DFT results

DFT-r2SCAN predicts that Ir3Be2Si [P-3m1] has a formation energy of -0.8 eV per atom. rev-vdW-DF2 gives TiNb2MoO10 [P2/m] a formation energy of -2.6 eV per atom.